[EAM (force field)] Co2PtPd in #123: arithmetic mean of the Voigt and Reuss shear moduli = 65.26 GPa, VRH Young's modulus = 177.3 GPa, C11 = 315.1 GPa, C12 = 135.1 GPa, C13 = 185.1 GPa, C33 = 238.0 GPa
[DFT-LDA] Cs2IrCl4IBr in #107 (remark: doubtful: it includes the strain energy of another functional's geometry): E_mix (ref. Cs2IrCl4Br2 and Cs2IrCl4I2, both I4/mmm) = 4.823 meV per atom
[r²SCAN+D3(BJ)-ATM] ordered In0.875Ga0.125Se in #8: harmonic mean of the directional hole effective masses = 0.239 m_e
[HSE06 hybrid DFT] Zn6S2TeSe3 in P1: mean Te–neighbor distance (4 nearest neighbors) = 2.610 Å